Computed values

Task: estimate the r²SCAN+rVV10 result for a free-standing (101) film of 8 cation layers cut from polar orthorhombic (Pca21) HfO2 (polar axis c, with 1 × (F⁻ added on the positive face and H⁺ added on the negative face) per 36 Å² cell) (remark: not checked against measurements; the bare film is only metastable; sensitive to the arrangement of H).
Answer: change in ionization potential relative to the bare film (from the bulk VBM, averaged over both surfaces) -0.17 eV

Task: estimate the RPBE on rescaled r²SCAN geometries result for a suspended 2.15 nm diameter [110]-oriented nanowire of Ir in Fm3̄m (69-atom repeat unit) (remark: not checked against measurements).
Answer: E − E_bulk per atom at 0 K 0.410 eV per atom and excess energy per unit nominal surface area at 0 K 2.42 J m-2

Q: What does HSE06-D3(BJ)//r²SCAN+rVV10 give for the reaction N-H* + Zr(MeCp)2Me(OMe) → N-Zr(MeCp)2(OMe)* + CH4 (first ligand exchange) on β-Si3N4(0001) with 6.0 NH2 and 6.0 NH per nm² (1.50 nm² cell)?
A: The post-reaction slab LUMO (vs. vacuum, any volatile product removed) is -0.77 eV.

Task: estimate the rev-vdW-DF2 result for the band of the O-H stretch of OH bonded to Si (one mode per cell) at the reacting site after the step O-HfCl3* + tBuOH → O-HfCl2(OtBu)* + HCl (earlier: HfCl4 binds at O-H and loses Cl as HCl) on α-cristobalite SiO2(101) with 4.9 single silanols per nm² (1.6 nm² cell) (remark: not checked against measurements; the product may have lower forms).
Answer: absolute IR intensity A per cell (E-field perpendicular to the surface) 2.6 km/mol

Task: estimate the HSE06 on r²SCAN geometries result for an In atom (bonded to 5 O at 2.07 to 2.25 Å) in a-In-Zn-O (cation ratio In:Zn = 1:2) (defect-free, melt-quenched sample 6) (remark: such values missed their lab check, which had only other elements; a learned potential made the glass).
Answer: QCC C_Q for In-115 -250 MHz

Task: estimate the LAK on r²SCAN geometries result for an In atom (bonded to 6 O; 3.96 Å from the defect) at an O vacancy (charge 0; the missing O was bonded to 2 Ga; nearest metals Ga at 1.7 Å, Ga at 1.7 Å, Zn at 2.7 Å, Ga at 2.9 Å and Zn at 3.1 Å) in amorphous InGaZnO_x (In/Ga/Zn molar ratio 1/4/1) (remark: such values missed their lab check, which had only other elements; a learned potential made the glass).
Answer: QCC C_Q for In-115 254 MHz

Q: What does HSE06 ΔSCF on r²SCAN+rVV10 geometries give for a Ta atom (in C6H19N3OTa; bonded to O and 3 N, and to 2 O of the surface) of the adsorbed product of the step O-Ta(NMe2)4* + H2O → O-Ta(NMe2)3(OH)* + HNMe2 (earlier: Ta(NMe2)5 binds at O-H and loses NMe2 as HNMe2) on amorphous InGaZnO4 with 6.9 OH per nm² (coverage 0.86 per nm²) (remark: its lab check passed, but had no case like this; one small patch, and a learned potential made the glass; the surface is metastable, as it has a lower form; its calibration, in a metal, may not carry over; the product may have lower forms; less sure for a transition metal in a compound)?
A: The binding energy Eb of the tantalum 4f7/2 level with respect to the vacuum level of the surface without adsorbates (calibrated to one measured line) is 30.19 eV.

Q: What does r²SCAN+rVV10 give for Si(110) terminated with 1 ML H (one per top Si atom) and loaded with 1.6 HF/nm² (1.25 nm² surface cell) (remark: a rebuilt layer, which a real surface needn't reach)?
A: The broken back-bond count per simulation cell is 3.

Task: estimate the PBEsol on rescaled r²SCAN geometries result for a free-standing 1.14 nm thick (110) film of WSi2 in I4/mmm (5 atomic layers, with 5.6 Cl atoms/nm² adsorbed in an ordered layer on the top face) (remark: this method missed its lab check on elements' work functions).
Answer: electron work function W, mean of the top and bottom sides 5.08 eV

Task: estimate the GGA-PBEsol result for rock-salt MgO with 4 Sc for Mg and 2 Mg vacancies in 16 formula units (lowest arrangement found, stress-free, space group C2/m) (remark: not checked against measurements).
Answer: frequency of the lowest optical mode at Γ in the 30-atom cell without LO-TO splitting 174 cm^-1 and maximum zone-center optical frequency ω_max for the 30-atom cell excluding LO-TO splitting 663 cm^-1

Q: What does PBE0-D3(BJ)/SMD//B3LYP-D4 with 12 explicit outer waters give for the exchange equilibrium [Ge(OH)₆]^2- + C₆H₆O <=> [Ge(C₆H₅O)(OH)₅]^2- + H₂O in aqueous medium (ligand, in any protonation state: phenolate) (remark: not checked against measurements, and ωB97M-V/SMD's mean absolute error on binding constants is 2.5 log units)?
A: The log Keq at 25 °C is 1.5.

Q: What does ωB97M-V/SMD//B3LYP-D4 give for the second transition state for Si–N bond cleavage in SiF₃-NHBH₂ (SiBN cluster model) by HF in aqueous solution (3 further explicit waters, etchant at 1 mol/L, associative path; at this point: 2 H transfers)?
A: The WBI of the Si–N bond to the leaving group is 0.55, the central Si atomic charge (IAO) is 2.05 e and the intrinsic atomic orbital (IAO) charge of the departing nitrogen is -0.91 e.